DFT results

Within PET-OMat-S (machine-learned potential), the Mn_Ni defect (11-fold site) in GeNi2 (P6_3/mmc) (1 out of 24) is found to have a substitution energy of 0.70 eV.

Within optPBE-vdW, the Ge_Si defect (site 2 of 3) in CoSi4 (P3_121) (1 out of 24) (remark: doubtful: it includes the strain energy of another functional's geometry) is found to have a substitution energy of 0.17 eV.

The Hg_Al defect in AlAs3In3P (Pmm2) (1 out of 4) was studied in r²SCAN, where its substitution energy equals 2.05 eV.

Within HSE06, Ta substituting for Sc (site 1 of 2) in Sc4InSnC2 (P-6m2) (1 in 16) (remark: doubtful) is found to have a substitution energy of 0.27 eV.

Within GGA-PBEsol, the Al_Cd defect (site 3 of 4) in Cd4Hg3Te7 (C2) (1 out of 8) is found to have a substitution energy of 0.78 eV.

Sb substituting for Si in Ti6Ge2Si (P31m) (1 in 6) was studied in LDA (remark: doubtful: it includes the strain energy of another functional's geometry), where its substitution energy equals 1.35 eV.

The Zr_Zn defect in stannite-type Cu2SiTe4Zn (1 out of 5) was studied in GGA-PBEsol, where its substitution energy equals 0.58 eV.

Within HSE06, the P_Se defect in S4Se3Zn7 (R3) (1 out of 6) is found to have a substitution energy of 2.80 eV.

The Sn_Al defect (14-fold site) in Al3Co4Ti2 (P-3m1) (1 out of 12) was studied in GGA-PBEsol, where its substitution energy equals 1.21 eV.

Within r2SCAN+SOC, Bi substituting for V in VCo3 (Pm-3m) (1 in 8) is found to have a substitution energy of 3.39 eV.

Lu substituting for Mo (site 1 of 2) in MoN (P63/mmc) (1 in 16) was studied in SCAN (remark: doubtful: it includes the strain energy of another functional's geometry), where its substitution energy equals -2.28 eV.

Mg substituting for Cu in L12 AuCu3 (Pm-3m) (1 in 24) was studied in GGA-PBEsol, where its substitution energy equals -0.61 eV.

The Sb_W defect (site 1 of 3) in MoS5Te3W3 (P3m1) (1 out of 9) was studied in LAK (remark: doubtful: it includes the strain energy of another functional's geometry), where its substitution energy equals 4.68 eV.

The Li_Mg defect in GeIrMgRu (F-43m) (1 out of 8) was studied in GGA-PBEsol (remark: doubtful), where its substitution energy equals 0.24 eV.

Within r2SCAN+D3(BJ), the Nb_Cu defect in hexagonal beta-CCuNS (1 out of 8) is found to have a substitution energy of 2.47 eV.

The I_Se defect (next to 3 Pt) in PtSe4Zr (C2/m) (1 out of 24) was studied in HSE06+D3(BJ) (remark: doubtful: it includes the strain energy of another functional's geometry), where its substitution energy equals 0.65 eV.